Computed values

Calculations on a suspended 0.8 nm diameter [100]-oriented nanowire of molybdenum disilicide (I4/mmm) (12 atoms per repeat, as Mo4Si8) with PBEsol on rescaled r2SCAN geometries (remark: not checked against measurements) yield an excess energy over the bulk crystal (0 K) of 1.184 eV/atom and an excess energy per nominal surface area (0 K) of 2.85 J/m².
With r2SCAN-D4//PBE0-D3(BJ), we obtain for the gas-phase reaction CH3C(CH2)NC(CH3)NC(CH3)CH3 → CH3C(CH2)NCNC(CH3)CH3 + CH3 (remark: not checked against measurements) a reaction enthalpy at 298 K of 292.6 kJ/mol.
With LDA on r2SCAN+rVV10 geometries, we obtain for the 180° DW on (10-10) in wurtzite-type CdS (the zigzag inversion boundary IDB*, at +3% biaxial strain across the polar axis) (remark: not checked against measurements) a wall energy of 95.5 mJ/m² and a barrier for the whole wall to move one step of 141.7 mJ/m².
With DFT-PBEsol, we obtain for copper (Fm-3m) (in tension along [110], other stresses relaxed) a true tensile stress (at 10% tensile strain) of 5.06 GPa.
With DFT-r2SCAN, we obtain for a Ga atom (bonded to 4 O; 2.26 Å from the defect) at interstitial H (charge -1; as a hydroxyl; nearest metals Ga at 2.3 Å, Ga at 2.3 Å, Zn at 2.4 Å, Zn at 2.5 Å and In at 3.2 Å) in a-InGaZnO4 model prepared by cooling at 270 K/ps (remark: such values missed their lab check; a learned potential made the glass; metals trap two of the electrons, and in HSE06 such forms are almost never as stable as charge +1; includes a lasting rearrangement of the glass; the sign means little, as η is near 1) a quadrupole coupling C_Q of ⁷¹Ga of -17.3 MHz and a field-gradient asymmetry η of 0.97.
With ωB97X-D3(BJ), we obtain for the transition state of the gas-phase reaction HfCl4 + SiH3OSiOSiH3 → Hf(SiCl(OSiH3)2)Cl3 (singlet path, step 2 of 2; second reactant: a molecular model of a twofold Si, which is a silylene; surface modeled: silica) a Hf-Cl distance (bond that the reaction breaks) of 3.47 Å, a Hf-Cl Mayer bond order (bond that the reaction breaks) of 0.11, a Hf-Si distance (bond that the reaction forms) of 2.67 Å, a Hf-Si Mayer bond order (bond that the reaction forms) of 0.90, a Si-Cl distance (bond that the reaction forms) of 2.10 Å and a Si-Cl Mayer bond order (bond that the reaction forms) of 1.05.
Calculations on H2* → 2 H* on H-precovered Rh(111) (7.9 H/nm²) (1.01 nm² cell) with rev-vdW-DF2 (remark: this method missed its lab check on clean surfaces' barriers) yield an activation barrier from the adsorbed reactant of 0.02 eV, a reverse activation barrier from the separately adsorbed products of 0.56 eV, an energy of the transition state relative to the gas-phase reactant of -0.38 eV and an energy of the transition state less that on the clean surface, both relative to the gas of 0.07 eV.
Calculations on the gas-phase dissociative ionization e⁻ + Hf(MeCp)2Me → Hf(MeCp)Me⁺ + MeCp + 2 e⁻ with PBE0-D3(BJ)//ωB97X-D3(BJ) (remark: not checked against measurements) yield a thermochemical threshold energy at 0 K of 10.44 eV.
Calculations on MoO2Cl2 adsorbed on a full inhibitor layer of butanethiol (bound by BuSH + OH* → C4H9S* + H2O; 4.1 per nm²) on amorphous WO3 slab with a surface OH density of 4.1 per nm², modeling the native oxide on tungsten (1.46 nm² cell, gas at 10 Pa) with transition-state theory on rev-vdW-DF2//r2SCAN+rVV10 (remark: not checked against measurements; one patch of a glass that a learned potential made; with estimated vibrations) yield a log10 of the equilibrium fractional coverage by the intact molecule, ignoring reactions (400 °C) of -9.4.
With r2SCAN+rVV10, we obtain for an inhibitor layer of methanesulfonic acid (bound by MeSO3H → CH3SO3* + ½ H2) on bare molybdenum(110) (1.54 nm² cell, 0.7 molecules per nm²) a mean length of the O-Mo bonds to the surface of 2.23 Å, a mean Bader charge of a molecule's largest adsorbed fragment of -0.76 e and a change in the cell's dipole moment from the uninhibited surface (positive if its positive end points outward) of 0.73 e Å.
With rev-vdW-DF2, we obtain for the reaction SiBr* + H* → HBr* + Si* on Si-terminated C54-TiSi2(111) (remark: not checked against measurements; the surface itself rearranges) a reaction energy (each species adsorbed separately) of 1.13 eV.
Calculations on the gas-phase dissociation MoO(NMe2)2 → MoO(NMe2) + NMe2 with ωB97M-V//ωB97X-D3(BJ) (remark: not checked against measurements) yield a bond dissociation energy at 0 K of 3.29 eV.
Calculations on the reaction O-MoOCl3* + H2O → O-MoCl3(OH)2* (addition across a double bond; following O-H* + MoOCl4 → O-MoOCl3* + HCl; the grafted Mo is bonded to one O of the surface) on α-cristobalite SiO2(101) with 4.9 single silanols per nm² (1.63 nm² cell) with transition-state theory on ωB97M-V//r2SCAN+rVV10 (remark: not checked against measurements; a higher saddle may lie on the way) yield a log10 of the rate of crossing the barrier in s⁻¹ (from the gas at 1 Torr, per free site, 100 °C) of -14.1, a log10 of the rate of crossing the barrier in s⁻¹ (from the gas at 1 Torr, per free site, 200 °C) of -10.8, a log10 of the rate of crossing the barrier in s⁻¹ (from the gas at 1 Torr, per free site, 300 °C) of -8.6, a log10 of the rate of crossing the barrier in s⁻¹ (from the gas at 1 Torr, per free site, 400 °C) of -7.1, a log10 of the rate constant of crossing the barrier in s⁻¹ (from the adsorbed state, 100 °C) of -13.9 and a log10 of the rate constant of crossing the barrier in s⁻¹ (from the adsorbed state, 200 °C) of -8.4.
Calculations on an unsupported (111) nanosheet comprising 4 cationic layers of orthorhombic Pca21-ZrO2 (polar axis c, with 1 × (F⁻ added on the positive face and O replaced by F on the negative face) per 46 Å² cell) with r2SCAN+rVV10 (remark: not checked against measurements) yield a mean bond length in cation layer 1 (counted from the polarization's positive face) of 2.130 Å, a mean bond length in cation layer 2 (counted from the polarization's positive face) of 2.147 Å, a mean bond length in cation layer 3 (counted from the polarization's positive face) of 2.147 Å and a mean bond length in cation layer 4 (counted from the polarization's positive face) of 2.120 Å.
Calculations on a complex of one oxygen vacancy and one added nitrogen atom near the boundary between an amorphous Al2O3 film and bixbyite-phase In2O3(001) (0.0 Å into the bixbyite In2O3 from interface 1) with HISS (remark: one site in one model; a metastable level in HSE06; includes a wider rearrangement of the stack; the same calculation in HSE06 missed its lab check) yield a transition level above valence band of bixbyite In2O3 (+2/+1) of 2.40 eV and a transition level above valence band of bixbyite In2O3 (+1/0) of 1.65 eV.
With LC-ωPBE-D3(BJ)/SMD//B3LYP-D4, we obtain for the Ge-Ge cleavage step of SiGe etching by aqueous HF (modeled with the GeH(GeH3)(SiH3)-GeH3 cluster) (3 further explicit waters, etchant at 1 mol/L, direct path with no adduct) (remark: this method missed its lab check; ωB97M-V's barriers for Ge and SiGe are far above those from measured etch rates) a Gibbs energy barrier at 25 °C (largest rise from the reactants or any minimum reached first) of 177.5 kJ/mol and a log10 of the Eyring rate per bond in s⁻¹ (25 °C, 1 mol/L of etchant) of -18.3.